Calculated properties

According to DFT (PBEsol), Li2MgTiO4 (space group I-4m2) has a lowest zone-center optical phonon frequency (negative if imaginary) of -112.9 1/cm.
At the PET-MAD-S 1.6 (machine-learned potential) level, TiMo₂ (space group P3̄m1, no. 164) shows a lowest zone-center optical phonon frequency (negative if imaginary) of 194.9 1/cm.
According to MACE-MPA-0 (machine-learned potential), Sc₃Co₂Zn (space group P4/mmm, no. 123) has a lowest zone-center optical phonon frequency (negative if imaginary) of 85.47 1/cm.
According to SevenNet-l3i5 (machine-learned potential), Pd₈Sn (space group I4/mmm, no. 139) has a lowest zone-center optical phonon frequency (negative if imaginary) of 89.97 1/cm.